First-principles data

MACE-MPA-0 (machine-learned potential) run on ZrTi2VC2N2 (P2/m, #10) finished: formation energy = -1.19 eV per atom
LDA run on GaAlO3 (Cm, #8) finished: formation energy = -2.83 eV per atom
PET-OMat-S (machine-learned potential) run on ScTaRu2Si2 (Pmn21) finished: formation energy = -0.76 eV per atom
WC run on ordered Mg0.25Zn0.75O (Pm, #6) finished: formation energy = -1.84 eV per atom
MACE-MPA-0 (machine-learned potential) run on TiO (P-6m2) finished: formation energy = -2.45 eV per atom; vs observed: TiO (phase not stated): formation enthalpy -519.7 kJ/mol (298 K)
r2SCAN run on Mg2CdZn2O5 (R3m, #160) finished: formation energy = -2.03 eV per atom
LDA run on HfVS4 (Pc) (remark: doubtful: it includes the strain energy of another functional's geometry) finished: formation energy = -1.29 eV per atom
LDA run on Pb4Te3S (Pm-3m) finished: formation energy = -0.37 eV per atom
LDA run on HfZr7C2N6 (Pm, #6) (remark: doubtful: it includes the strain energy of another functional's geometry) finished: formation energy = -2.07 eV per atom
PBEsol run on La4Ru2MnFeSi4 (I-42m, #121) (remark: doubtful: it includes the strain energy of another functional's geometry) finished: formation energy = -0.61 eV per atom
PBEsol run on GaAl7As4Sb4 (Cm) finished: formation energy = -0.23 eV per atom
PBE run on SrTe2 (Pa-3, #205) finished: formation energy = -1.05 eV per atom
PBE run on Sn2ZrTiS8 (P2/m, #10) (remark: doubtful: it includes the strain energy of another functional's geometry) finished: formation energy = -0.82 eV per atom
r²SCAN+D3(BJ) run on CuAlSnO4 (Imma, #74) finished: formation energy = -1.84 eV per atom
LDA run on ordered Sc0.8In0.2N (R-3m, #166) (remark: doubtful: it includes the strain energy of another functional's geometry) finished: formation energy = -1.83 eV per atom
PBE run on Li2Pd3Pt9Cd2 (Fmm2, #42) (remark: doubtful: it includes the strain energy of another functional's geometry) finished: formation energy = -0.27 eV per atom
MACE-MPA-0 (machine-learned potential) run on SnGe4Si4C3 (Cm) (remark: doubtful: it relaxed to a cell whose proportions differ from the given one's by over 8%) finished: formation energy = 0.34 eV per atom
MACE-MPA-0 (machine-learned potential) run on RhAl3 (P4/mmm, #123) finished: formation energy = -0.49 eV per atom
PET-OMat-S (machine-learned potential) run on SnSi (Imm2) finished: formation energy = 0.14 eV per atom
r²SCAN+rVV10 run on SnBiSbSe4 (R3m, #160), freestanding sheet, 1 layer (remark: doubtful: it includes the strain energy of another functional's geometry) finished: formation energy = -0.34 eV per atom
SevenNet-0 (machine-learned potential) run on CsK3P2O6F2 (Pmn21) finished: formation energy = -2.43 eV per atom
PET-MAD-S 1.6 (machine-learned potential) run on Bi7As (R3m, #160) finished: formation energy = 0.01 eV per atom
MACE-MPA-0 (machine-learned potential) run on IrPtGe2 (Pmn21, #31) finished: formation energy = -0.42 eV per atom
vdW-DF-cx run on Ta2NbV3N6 (P31m, #157) (remark: doubtful: it includes the strain energy of another functional's geometry) finished: formation energy = -0.95 eV per atom